{"compound": "SiMe4 adsorbed on bare bixbyite Y2O3(111)", "system": "coverage 0.52 × 10¹⁴ cm⁻², molecular state", "method": "ωB97M-V//r2SCAN+rVV10", "remark": "not checked against measurements", "binding energy to the surface (negative if bound) [eV]": -0.84}
{"compound": "Sn(NMe2)4 adsorbed on Ge(100)-(2×1), with one OH and one H on each dimer, and every OH on the same side of the row", "system": "coverage 0.78 × 10¹⁴ cm⁻², molecular state", "method": "HSE06-D3//r2SCAN+rVV10", "remark": "not checked against measurements; at best metastable, as a reacted form is lower in r2SCAN+rVV10", "binding energy to the surface (negative if bound) [eV]": -1.15}
{"compound": "TaI5 adsorbed on the CH3-precovered Si-terminated TaSi2(10-12) surface (6.5 CH3/nm²)", "system": "cell cross-section 1.53 nm^2", "method": "RPBE//rev-vdW-DF2", "remark": "the same calculation in rev-vdW-DF2 missed its lab check on clean surfaces; the surface itself rearranges; an adsorbed state may be short-lived", "ΔE_ads (negative for stable adsorption) [eV]": 0.28}
{"compound": "Al(CH3CH(CH2)CH3)2I adsorbed on Al/Cu-terminated θ-CuAl2(101)", "method": "optB88-vdW//rev-vdW-DF2", "remark": "the same calculation in rev-vdW-DF2 missed its lab check; some starts fell apart, so it may be short-lived", "ΔE_ads (negative for stable adsorption) [eV]": -1.60, "formation energy ΔEf with respect to solid aluminum and gaseous CH4, HI and H2 [eV]": 2.29}
{"compound": "(CH3)3CNH2 adsorbed on Rh(111) precovered with 6.0 Cl per nm²", "system": "1.01 nm² cell", "method": "optB88-vdW//rev-vdW-DF2", "remark": "the same calculation in rev-vdW-DF2 missed its lab check on clean surfaces", "ΔE_ads (negative for stable adsorption) [eV]": -1.39, "ΔΔE_ads vs. clean surface (positive = weaker binding) [eV]": 0.12}
{"compound": "Ru(PhEt)(chd) adsorbed on Ru(10-15) precovered with 5.9 NH per nm²", "system": "1.69 nm² cell, PhEt: ethylbenzene, chd: 1,3-cyclohexadiene", "method": "r2SCAN+rVV10//rev-vdW-DF2", "remark": "the same calculation in rev-vdW-DF2 missed its lab check on clean surfaces; a bond is so stretched that an adsorbate may be little more than its pieces; the layer rearranges into a higher form than its reference, and a lower one may exist; an adsorbate's ring lies on the surface, and has nearly left its metal; it may split as it lands; the search may have missed a lower arrangement of the layer", "ΔE_ads (negative for stable adsorption) [eV]": -3.41}
{"compound": "(CH3)3CN-precovered Mo(110) (2.9 (CH3)3CN per nm²) with adsorbed (CH3)2NNH2", "system": "cell cross-section 1.75 nm^2", "method": "rev-vdW-DF2", "remark": "this method missed its lab check on clean surfaces", "ΔE_ads (negative for stable adsorption) [eV]": -0.50}
{"compound": "Ta(NMe2)5 adsorbed on bare monoclinic HfO2(001)", "system": "coverage 0.95 × 10¹⁴ cm⁻², molecular state", "method": "r2SCAN+rVV10", "remark": "not checked against measurements; partly dissociated, with a bond stretched by over 18%; the clean slab may have lower forms; at best metastable, as a reacted form is lower in r2SCAN+rVV10", "binding energy to the surface (negative if bound) [eV]": -2.67}
{"compound": "O2/NiAl(100) (Al-terminated)", "method": "RPBE//rev-vdW-DF2", "remark": "the same calculation in rev-vdW-DF2 missed its lab check; some starts fell apart, so it may be short-lived", "ΔE_ads (negative for stable adsorption) [eV]": -3.27, "E_f (vs. H2O(g), H2(g)) [eV]": 1.45}
{"compound": "O3 adsorbed on bare InAs(110)", "system": "coverage 0.64 per nm², intact", "method": "RPBE-D3//r2SCAN+rVV10", "remark": "the same calculation in r2SCAN+rVV10 missed its lab check; at best metastable, as a reacted form is lower in r2SCAN+rVV10; a bond of the surface opens", "binding energy to the surface (negative if bound) [eV]": -1.79}
{"compound": "CF3-adsorbed hydroxylated anatase TiO2 (001) surface, 4.7 terminal OH groups/nm²", "system": "coverage 0.78 × 10¹⁴ cm⁻², molecular state", "method": "rev-vdW-DF2//r2SCAN+rVV10", "remark": "not checked against measurements; a self-trapped state could be lower; the gap nearly closes, so it's sensitive to the cell and method; the real surface's reconstruction is left out; at best metastable, as a reacted form is lower in r2SCAN+rVV10; a bond of the surface opens", "binding energy to the surface (negative if bound) [eV]": -2.07}
{"compound": "SiHCl3 on Si-terminated tetragonal WSi2(112) with 14.5 preadsorbed F atoms per nm²", "system": "cell cross-section 1.24 nm^2", "method": "r2SCAN+rVV10//rev-vdW-DF2", "remark": "the same calculation in rev-vdW-DF2 missed its lab check on clean surfaces; the surface itself rearranges; the layer rearranges into a lower form than its reference; the layer has a lower arrangement that the search missed; may include a further rebuilding of the surface", "ΔE_ads (negative for stable adsorption) [eV]": -0.44, "ΔΔE_ads vs. clean surface (positive = weaker binding) [eV]": -0.02}
{"compound": "atomic N adsorbed on fluorinated monoclinic ZrO2(001), with 7.5 bridging F per nm²", "system": "surface coverage 0.93 /nm²", "method": "HSE06-D3//r2SCAN+rVV10", "remark": "not checked against measurements; a bond of the surface opens", "binding energy to the surface (negative if bound) [eV]": -1.70, "binding energy relative to ½ N2 (negative = more stable than ½ N2) [eV]": 3.20}
{"compound": "HBr adsorbed on GaN(0001), Cl-terminated at θ = 3/4 with respect to top Ga", "system": "coverage 0.95 × 10¹⁴ cm⁻², molecular state", "method": "HSE06-D3//r2SCAN+rVV10", "remark": "not checked against measurements; the slab has an unscreened polarization field", "binding energy to the surface (negative if bound) [eV]": -0.24}
{"compound": "Al(C2H5)F2/RuAl(110) with mixed Al/Ru termination", "method": "rev-vdW-DF2", "remark": "this method missed its lab check", "ΔE_ads (negative for stable adsorption) [eV]": -1.84, "formation energy ΔEf with respect to solid aluminum and gaseous CH4, HF and H2 [eV]": -3.10}
{"compound": "CO adsorbed on Si-terminated MnP-type RhSi(011) (axes b < a < c) precovered with 15.2 Si per nm²", "system": "1.58 nm² cell", "method": "RPBE//rev-vdW-DF2", "remark": "the same calculation in rev-vdW-DF2 missed its lab check on clean surfaces; the surface itself rearranges", "ΔE_ads (negative for stable adsorption) [eV]": -0.01, "ΔΔE_ads vs. clean surface (positive = weaker binding) [eV]": 0.80}
{"compound": "SiMe3(NMe2) adsorbed on α-cristobalite SiO2(101) with 4.9 NH2 per nm²", "system": "coverage 0.61 × 10¹⁴ cm⁻², molecular state", "method": "RPBE-D3//r2SCAN+rVV10", "remark": "not checked against measurements; the surface is metastable, as it has a lower form", "binding energy to the surface (negative if bound) [eV]": -0.69}
{"compound": "AlH(CH3)2 adsorbed on Al-terminated Al3Ta(110) precovered with 17.2 Al per nm²", "system": "1.4 nm² cell", "method": "RPBE//rev-vdW-DF2", "remark": "the same calculation in rev-vdW-DF2 missed its lab check on clean surfaces", "ΔE_ads (negative for stable adsorption) [eV]": -0.59, "ΔΔE_ads vs. clean surface (positive = weaker binding) [eV]": 0.42}
{"compound": "CH3-precovered Ir(211) (8.2 CH3 per nm²) with adsorbed CH4", "system": "cell cross-section 1.09 nm^2", "method": "RPBE//rev-vdW-DF2", "remark": "the same calculation in rev-vdW-DF2 missed its lab check on clean surfaces", "ΔE_ads (negative for stable adsorption) [eV]": 0.07, "ΔΔE_ads vs. clean surface (positive = weaker binding) [eV]": -0.10}
{"compound": "ScI3 on Al/Sc-terminated Al3Sc(111) with 10.3 preadsorbed Sc atoms per nm²", "system": "cell cross-section 1.16 nm^2", "method": "rev-vdW-DF2", "remark": "this method missed its lab check on clean surfaces; an adsorbed state may be short-lived; it may split as it lands", "ΔE_ads (negative for stable adsorption) [eV]": -4.35, "ΔΔE_ads vs. clean surface (positive = weaker binding) [eV]": -0.75}
{"compound": "EtSH adsorbed on chlorinated α-Al2O3(0001), with 5.1 terminal Cl and 5.1 bridging OH per nm²", "system": "coverage 0.73 × 10¹⁴ cm⁻², molecular state", "method": "HSE06-D3//r2SCAN+rVV10", "remark": "not checked against measurements", "binding energy to the surface (negative if bound) [eV]": -0.69}
{"compound": "HCl/IrSi(011) (b < a < c setting, Si-terminated) with 10.2 P/nm² preadsorbed", "system": "cell cross-section 1.57 nm^2", "method": "rev-vdW-DF2", "remark": "this method missed its lab check on clean surfaces", "ΔE_ads (negative for stable adsorption) [eV]": -0.26, "ΔΔE_ads vs. clean surface (positive = weaker binding) [eV]": 0.08}
{"compound": "SiCl4 adsorbed on Co/Si-terminated CoSi(100) precovered with 3.4 CO per nm²", "system": "1.17 nm² cell", "method": "r2SCAN+rVV10//rev-vdW-DF2", "remark": "the same calculation in rev-vdW-DF2 missed its lab check on clean surfaces; the slab's lower magnetic state isn't used", "ΔE_ads (negative for stable adsorption) [eV]": -0.94, "ΔΔE_ads vs. clean surface (positive = weaker binding) [eV]": -0.20}
{"compound": "atomic I adsorbed on Ru/Si-terminated CsCl-type RuSi(110) precovered with 2.1 tmm per nm²", "system": "0.97 nm² cell, tmm: trimethylenemethane", "method": "rev-vdW-DF2", "remark": "this method missed its lab check on clean surfaces", "ΔE_ads (negative for stable adsorption) [eV]": -2.80, "ΔΔE_ads vs. clean surface (positive = weaker binding) [eV]": -0.07}
{"compound": "MoO2Cl2 adsorbed on As-S dimer-terminated GaAs(100)-(2×2)", "system": "coverage 0.78 × 10¹⁴ cm⁻², molecular state", "method": "HSE06-D3//r2SCAN+rVV10", "remark": "not checked against measurements", "binding energy to the surface (negative if bound) [eV]": -1.06}
{"compound": "HfCp(NMe2)3 adsorbed on bare In0.5Ga0.5As(110)", "system": "coverage 0.51 per nm², intact", "method": "rev-vdW-DF2//r2SCAN+rVV10", "remark": "the same calculation in r2SCAN+rVV10 missed its lab check; the alloy is an ordered stand-in", "binding energy to the surface (negative if bound) [eV]": -1.06}
{"compound": "CH3 adsorbed on Al-terminated γ-TiAl(110) precovered with 4.4 Al(CH3) per nm²", "system": "cell cross-section 1.37 nm^2", "method": "r2SCAN+rVV10//rev-vdW-DF2", "remark": "the same calculation in rev-vdW-DF2 missed its lab check on clean surfaces; the slab's lower magnetic state isn't used", "ΔE_ads (negative for stable adsorption) [eV]": -1.84, "ΔΔE_ads vs. clean surface (positive = weaker binding) [eV]": -0.15}
{"compound": "Me3SiCl on pristine IrO2(110)", "system": "coverage 0.83 × 10¹⁴ cm⁻², molecular state", "method": "r2SCAN+rVV10", "remark": "this method missed its lab check; the thin slab distorts; at best metastable, as a reacted form is lower in r2SCAN+rVV10", "binding energy to the surface (negative if bound) [eV]": -2.16}
{"compound": "SF6 adsorbed on monolayer WS2 (freestanding)", "system": "coverage 0.72 × 10¹⁴ cm⁻², molecular state", "method": "HSE06-D3//r2SCAN+rVV10", "remark": "not checked against measurements", "binding energy to the surface (negative if bound) [eV]": -0.28}
{"compound": "HF adsorbed on Si-terminated tetragonal MoSi2(112) precovered with 16.9 F per nm²", "system": "1.24 nm² cell", "method": "RPBE//rev-vdW-DF2", "remark": "the same calculation in rev-vdW-DF2 missed its lab check on clean surfaces; the surface itself rearranges; the layer has a lower arrangement that the search missed; may include a further rebuilding of the surface", "ΔE_ads (negative for stable adsorption) [eV]": 0.00, "ΔΔE_ads vs. clean surface (positive = weaker binding) [eV]": 0.10}